Computed values

1. magnesium selenite (MgSeO$_{3}$) in Pnma, No. 62: diffusion Monte Carlo on cohesion (with LDA's fixed nodes, against r2SCAN) DMC correction to E$_{coh}$ -0.14 eV per atom
2. Ca$_{2}$F$_{2}$S in P$\bar{3}$m1, No. 164: diffusion Monte Carlo on cohesion (with LDA's fixed nodes, against r2SCAN) DMC correction to E$_{coh}$ -0.14 eV per atom
3. As$_{2}$STe$_{2}$ in R$\bar{3}$m, No. 166: diffusion Monte Carlo on cohesion (with LDA's fixed nodes, against r2SCAN+rVV10) DMC correction to E$_{coh}$ -0.21 eV per atom
4. BaSc2F8 in C2: diffusion Monte Carlo on cohesion (with LDA's fixed nodes, against r2SCAN) DMC correction to E$_{coh}$ 0.00 eV per atom
5. monoclinic lithium sulfate: diffusion Monte Carlo on cohesion (with LDA's fixed nodes, against r2SCAN) DMC correction to E$_{coh}$ -0.04 eV per atom
6. AlITe in P2$_{1}$/c, No. 14: diffusion Monte Carlo on cohesion (with LDA's fixed nodes, against r2SCAN) DMC correction to E$_{coh}$ 0.11 eV per atom
7. AlKTe$_{2}$ in I4/mcm, No. 140: diffusion Monte Carlo on cohesion (with LDA's fixed nodes, against r2SCAN+rVV10) DMC correction to E$_{coh}$ -0.06 eV per atom
8. MgB2C2 in Cmce: diffusion Monte Carlo on cohesion (with LDA's fixed nodes, against r2SCAN) DMC correction to E$_{coh}$ -0.10 eV per atom